Crystal	Symmetry	System	Functional	Bulk value of the shortest Os bond length [Å]	Löwdin partial charge of Os in bulk material [e]
Rh	#225	substitutional Os on the Rh site at the 1/2⟨110⟩ 60° dislocation, Burgers vector 1/2⟨110⟩, line along ⟨110⟩, glide plane (111), one defect per 8.0 Å of line	DFT-PBEsol	2.65	0.26